DFT results

Within PBEsol on HSE06 geometries, tungsten replacing gallium in cubic gallium monoarsenide (charge 0, spin 1/2, about D2d symmetry) (remark: the ground state is unsure) is found to have a total arsenic spin population of 0.12 electrons, a total gallium spin population of 0.17 electrons and a total tungsten spin population of 0.71 electrons.